La3IrO7 [Cmcm] / r²SCAN+rVV10 / E_form -2.91 eV/atom
NaMn2F6 [P42/mnm] / DFT-PBE / E_form -2.50 eV/atom